Computed values

We ran DFT-r2SCAN on La₃Pt₂Si₄ (space group C2/m, No. 12) and found that its permittivity at 633 nm (ε1) is 2.2 and its permittivity at 633 nm (ε2) is 12.